{"formula": "InAl3P2Sb2", "sg": "#8", "xc": "evGW@r²SCAN", "calculated smallest direct gap [eV]": 1.951}
{"formula": "cadmium zinc indium oxide (CdZnIn4O8)", "sg": "#160", "case": "(0001) plane strained biaxially by +1.6%", "xc": "M08-SO", "calculated smallest direct gap [eV]": 4.742}